Calculated properties

DFT (r2SCAN) predicts that Mg_Zn in ZnGaInO4 (P2/m) (row-ordered Ga/Zn, charge state 0) has an average partial charge from Bader analysis of 4 oxygen atoms 2.0 Å away from the defect center of -1.37 e, a q_Bader(O) for one atom 2.2 Å from the defect center of -1.34 e, an average partial charge from Bader analysis of 2 gallium atoms 3.1 Å away from the defect center of 1.92 e, a q_Bader(Zn) for one atom 3.2 Å from the defect center of 1.33 e, an average partial charge from Bader analysis of 2 zinc atoms 3.3 Å away from the defect center of 1.33 e and an average partial charge from Bader analysis of 4 gallium atoms 3.3 Å away from the defect center of 1.92 e.
r²SCAN+rVV10 predicts that a cluster of 2 Ta atoms on a 1L h-BN sheet (most stable flat-lying geometry) has a shortest Ta-Ta distance in the cluster of 2.26 Å, a d_min to surface N of 2.29 Å, an overall charge state of the cluster from Bader charge analysis of 0.58 e, a net Hirshfeld spin moment of the cluster of 0.0 μ_B and a cluster–support adhesion energy, E_adh (gas-phase cluster fixed in the adsorbed geometry as reference, positive for binding) of 1.82 eV.
r²SCAN+rVV10//rev-vdW-DF2 gives dissociation of adsorbed CCHCHC into 2 adsorbed CHC on Ni(111) (remark: not checked against measurements) a ΔrE for separately adsorbed species of 0.21 eV.
harmonic transition-state theory on optB88-vdW//rev-vdW-DF2 gives HCl(ads) → Cl(ads) + H(ads) on Mo(110) with 5.3 Cl atoms per nm² preadsorbed (lateral cell area: 1.12 nm²) (remark: the same calculation in rev-vdW-DF2 missed its lab check on clean surfaces' barriers; the layer rearranges into a higher form than its reference, and a lower one may exist; the saddle is mainly another motion than the bond's breaking) a 300 °C reverse rate constant per site at unit coverages, log10(k/s⁻¹) of -3.8.
r²SCAN+rVV10 gives the etch step (*O)3SiF + FNO(g) → (*O)2SiF2 + *ONO (FNO breaking the Si-O back bond) on SiO2(101) (α-cristobalite, 4.9 F/nm²) (1.63 nm² slab model) a ΔE_ZPE, adsorbed reactant to TS of 0.01 eV, a vibrational zero-point correction to the saddle-point energy relative to the infinitely separated reactants of 0.03 eV, a ΔZPE for reactant adsorption of 0.02 eV and a ZPE correction to the reaction energy (separated reactants → product) of 0.04 eV.
r²SCAN (VASP) predicts that substitutional In on the Si site at the (111) extrinsic stacking fault in Si (Fd-3m) (net charge -1 e) (remark: not checked against measurements) has a ΔE_seg (site adjacent to the fault plane, nearest position, negative = segregation favored) of -0.031 eV and a segregation energy at the lowest-energy site near the fault (negative = bound) of -0.073 eV.
ωB97M-V//ωB97X-D3(BJ) predicts that the gas-phase dissociative ionization e⁻ + Ta(NEt)I3 → TaI3⁺ + NEt + 2 e⁻ (remark: not checked against measurements) has a thermochemical reaction threshold ΔE(0 K) of 13.31 eV.
hybrid DFT (HSE06) predicts that the V_N-Ge_Si complex in beta-Si3N4 (on N bonded to 3 Si at 1.73 Å on average, magnetization 0 μB per cell at charge +1 and 1 μB per cell at charge 0, not the lowest-energy form at charge +1) (remark: such barriers missed their lab check, and real ones can be far lower) has a nonradiative electron capture barrier in the Marcus approximation, charge state +1 before capture of 1.16 eV, a classical activation energy for hole capture at charge 0, from the CC diagram of 0.80 eV and a Marcus hole-capture barrier, q = 0 of 0.61 eV.
ωB97M-V//r²SCAN+rVV10 predicts that H2S adsorbed on bare rutile GeO2(110) (coverage 0.93 per nm², reacted: split into SH (on Ge) and H (on O), 1 S-H bond opened) (remark: not checked against measurements; depends on the slab's thickness) has a reactive adsorption energy from the gas (negative if exothermic) of -1.56 eV.
r²SCAN+rVV10 gives one Al atom on a freestanding ML h-BN membrane with a tetra-vacancy (B site and its three nearest-neighbour sites empty) (transition state for permeation through the layer) an out-of-plane distance from the center plane of the sheet of 0.26 Å, a QTAIM charge of Al of 1.58 e, a m_Hirshfeld(Al) of 0.17 μ_B, a total spin magnetic moment of 1 μ_B, a minimum Al–B distance of 2.29 Å and a structural deformation energy of the sheet of 2.81 eV.
DFT (r2SCAN) gives a free-standing 0.46 nm diameter [110] nanowire of PtAl (P213) (8 atoms per repeat, as Al4Pt4) (remark: partly reconstructed from the ideal cut) an average bond length change upon relaxation from the ideal cut of -3.7 % and a max. NW cross-sectional width (nucleus to nucleus) of 3.2 Å.
rev-vdW-DF2 predicts that Al(C2H5)3Cl/RhAl(110) with mixed Al/Rh termination has a Bader charge on the adsorbate (net) of -0.33 e, an adsorption-induced work function shift Δφ for a surface area of 1.01 nm² per adsorbate of -0.54 eV and a highest harmonic wavenumber of the adsorbate of 2991 1/cm.
ωB97M-V/C-PCM//B3LYP-D4 predicts that the aqueous cleavage of the Ga-N bond of [Ga(OH)3-NH2]⁻ (a cluster model of GaN in an alkali) by HF with H3O⁺ (with 3 extra waters treated explicitly, 1 mol L⁻¹ preassembled etchant, metal first coordinates the incoming group) (remark: this method missed its lab check; includes the metal's uptake of water; the metal may hold too few waters) has a ΔG of the reactant complex vs. separated reactants (25 °C) of -140.9 kJ/mol, a G_rel of the 1st TS (forming Ga–F bond, 25 °C, zero at separated reactants) of -124.4 kJ/mol, a Gibbs free energy of the intermediate (bond intact, new non-water ligand on the metal) relative to the separated reactants at 25 °C of -163.7 kJ/mol, a ΔG(isolated reactants → transition state 2) for cleavage of the Ga–N bond at 25 °C of -131.8 kJ/mol and a ΔG of the product complex vs. separated reactants (25 °C) of -172.2 kJ/mol.
DFT (r2SCAN) gives the H_i-S_O complex in β-Ga2O3 (charge +1, at a 3-fold site of O, C1 symmetry, atom: the defect's H, with 1 O as neighbours) (remark: the structure may be metastable in r2SCAN) an on-site IFC along the stiffest principal axis (rest of the lattice fixed) of 41.7 eV/Å², an on-site force constant along the intermediate principal axis (all other atoms fixed) of 3.53 eV/Å², a smallest eigenvalue of the on-site force-constant matrix with all other atoms held fixed of 1.54 eV/Å² and a harmonic zero-point energy difference (H minus D) of 88 meV.
rev-vdW-DF2 predicts that the reaction Pt(CH2)(CH3)* → Pt(CH3)* + CH2* on Si-terminated PtSi(011) (axes b < a < c) (remark: this method missed its lab check) has an Ea from the adsorbed reactant of 0.43 eV.
scalar-relativistic LDA gives a neutral Ne atom interacting with a neutral Zn atom in vacuum (lowest-energy electronic solution found, vs. two non-interacting atoms) (remark: not checked against measurements) an interatomic potential energy U(r) at r = 0.45 Å of 802.9 eV, an interatomic potential energy U(r) at r = 0.5 Å of 586.4 eV, an interatomic potential energy U(r) at r = 0.6 Å of 333.8 eV, an interatomic potential energy U(r) at r = 0.7 Å of 202.5 eV, an interatomic potential energy U(r) at r = 0.8 Å of 126.2 eV and an interatomic potential energy U(r) at r = 0.9 Å of 76.83 eV.
r²SCAN+rVV10//rev-vdW-DF2 gives Sc3P (Pnma) (remark: not checked against measurements; counts from a magnetic state of an element, which rev-vdW-DF2 finds nonmagnetic) a ΔGf at T = 200 °C (harmonic, reference states: solid Sc, black P) of -0.905 eV atom⁻¹, a ΔGf at T = 300 °C (harmonic, reference states: solid Sc, black P) of -0.902 eV atom⁻¹ and a ΔGf at T = 400 °C (harmonic, reference states: solid Sc, black P) of -0.900 eV atom⁻¹.
scalar-relativistic MP2 predicts that a neutral Tc atom interacting with a neutral Au atom in vacuum (lowest-energy electronic solution found, vs. two non-interacting atoms) (remark: not checked against measurements) has an interatomic potential energy U(r) at r = 0.4 Å of 7737.3 eV, an interatomic potential energy U(r) at r = 1 Å of 260.9 eV, an interatomic potential energy U(r) at r = 1.1 Å of 162.3 eV, an interatomic potential energy U(r) at r = 1.2 Å of 102.3 eV, an interatomic potential energy U(r) at r = 1.3 Å of 65.04 eV and an interatomic potential energy U(r) at r = 1.4 Å of 41.58 eV.
B2GP-PLYP-D3(BJ)//ωB97X-D3(BJ) gives the gas-phase dissociation 2-C5F8 → CF3CFCCCF3 + F (parent molecule: octafluoro-2-pentyne) (remark: not checked against measurements) a dissociation energy at 0 K of 4.38 eV.
ωB97M-V//r²SCAN+rVV10 gives the reaction O-H* + O-Hf(NEtMe)3* → (O)2Hf(NEtMe)2* + HNEtMe (later ligand exchange; following O-H* + Hf(NEtMe)4 → O-Hf(NEtMe)3* + HNEtMe; the grafted Hf is bonded to two O and one OH of the surface) on amorphous HfO2 with 6.7 OH per nm² (1.19 nm² cell) (remark: r2SCAN+rVV10 missed its lab check on barriers; one patch of a glass that a learned potential made) an E_act, measured from the start of the reaction coordinate of 0.44 eV and a reverse barrier height with respect to the products in their adsorbed state of 0.42 eV.
optB88-vdW on rev-vdW-DF2 geometries predicts that an ordered monolayer of the phosphonic acid C12H11O3P (R-PO(OH)2 → RPO3H* + ½ H2, R = biphenyl-4-yl) on bare TiN(100) surface (Γ = 3.74 molecules nm⁻², 1/cell) (remark: not checked against measurements; noisy by about 0.05 eV) has a WF of the uncoated surface of 3.20 eV.
ωB97M-V//ωB97X-D3(BJ) gives the gas-phase dissociative electron attachment e⁻ + BH(OEt) → BH + OEt⁻ (remark: not checked against measurements) a thermochemical reaction threshold ΔE(0 K) of 3.44 eV.
harmonic transition-state theory on RPBE//rev-vdW-DF2 predicts that the HCOOH* + F* → HCOO* + HF* step on the (0001) surface of Ru (remark: a lower minimum lies just before the saddle) has a log10 of the forward rate constant in s⁻¹ at 200 °C, per site at unit coverages of 13.0, a log10 of the forward rate constant in s⁻¹ at 300 °C, per site at unit coverages of 13.0 and a log10 of the forward rate constant in s⁻¹ at 400 °C, per site at unit coverages of 12.9.
B3LYP-D4/C-PCM predicts that the first TS of the aqueous SiF3-OSiH3 + H2SO4 reaction (Si-O bond breaking, cluster model of SiO2) (3 further explicit waters, etchant at 1 mol/L, its parts already together, associative path; at this point: Si-O forms) has a Si-O bond distance (bond to the leaving group) of 1.604 Å, an unsigned wavenumber of the imaginary mode of 154 1/cm, a forming Si–O bond distance of 2.185 Å and an entering group–reaction centre–leaving group angle of 87 deg.
PBEsol ΔSCF on r²SCAN+rVV10 geometries predicts that a surface Al atom (bonded to 3 O, and to C of the adsorbate; 0.2 Å below the adsorbate-free surface's top heavy atom) beside reacted AlMe3 (split into C2H6Al (on Al and O) and CH3 (on Al)) on clean a-Al2O3 slab (at a coverage of 0.90/nm²) (remark: its lab check passed, but had no case like this; one small patch, and a learned potential made the glass; other products may be lower) has an Al 2p3/2 BE shift from the substrate signal of 0.37 eV.
ωB97M-V/SMD//B3LYP-D4 with no outer waters gives aqueous [Cu(C2H3O2)(OH)(H2O)3] (square pyramidal, doublet, ligand bound by 1 carboxyl O; ligand, in any protonation state: acetate) a partial charge on Cu from IAO population analysis of 1.41 e, an intrinsic atomic orbital charge on the acetate ligand of -0.74 e, a mean IAO charge of the aqua ligands of 0.03 e, a hydroxide ligand IAO charge of -0.78 e, a most positive IAO partial charge among the hydrogen atoms of 0.433 e and an unpaired spin population on the Cu atom of 0.74.
ωB97M-V/SMD//B3LYP-D4 gives the intermediate in the aqueous cleavage of the Si-Si bond of Si(SiH3)(OH)2-SiH3 (a cluster model of silicon) by HO2⁻ (keeping its O-O bond) (3 further explicit waters, etchant at 1 mol/L, associative path; at this point: adduct) a Wiberg index of the scissile Si–Si bond to the leaving group of 0.81, an IAO atomic charge at the Si centre of 1.23 e and a net atomic charge of the leaving Si from IAO population analysis of 0.23 e.
rev-vdW-DF2 gives bare RuO2(110) a d-band centre of top-layer Ru with respect to EF of -1.20 eV.
ωB97X-D3(BJ) predicts that gaseous MnCp(OH)⁺ (quintet, cation of: (cyclopentadienyl)(hydroxo)manganese) has an E_ZPE of 2.625 eV.
DD-r²SCAN predicts that Re_Zr in baddeleyite (ZrO2) (spin state with total moment 2 μB for defect charge -1 and 1 μB for defect charge -2, metastable form of the defect at charge -1) (remark: one charge is never the lowest (negative U); the spin is unsure; such values missed their lab check) has a structural relaxation energy of the q = -1 state from the atomic positions of the q = -2 state of 1.04 eV, a HR factor, q = -1, starting at the q = -2 geometry of 36, an accepting-mode phonon energy ħΩ for charge state -1, along the -1/-2 configuration coordinate of 23 meV, a structural relaxation energy of the q = -2 state from the atomic positions of the q = -1 state of 0.93 eV, a HR factor, q = -2, starting at the q = -1 geometry of 28 and an accepting-mode phonon energy ħΩ for charge state -2, along the -1/-2 configuration coordinate of 26 meV.
ωB97M-V//ωB97X-D3(BJ) predicts that the gas-phase dissociation [(AlBr3)2]⁺ → AlBr3⁺ + AlBr3 (remark: not checked against measurements) has a 0 K dissociation energy of 2.03 eV.
PBE0-D3(BJ) gives gaseous Ru(dmamp)2 (dmamp: 1-dimethylamino-2-methyl-2-propoxo) a Ru-L bond length (L bound through O) of 1.963 Å, a Ru-L bond length (L bound through N) of 2.124 Å, an intrinsic atomic orbital (IAO) charge of the central Ru atom of 0.74 e and a Bader partial charge on the Ru centre of 1.04 e.